Calculated properties

CoIrPt4Al8 [C2/m] | optPBE-vdW (remark: doubtful: it includes the strain energy of another functional's geometry) | ΔE_mix vs. R-3m CoPt2Al4 and R-3m IrPt2Al4 3.400 meV atom⁻¹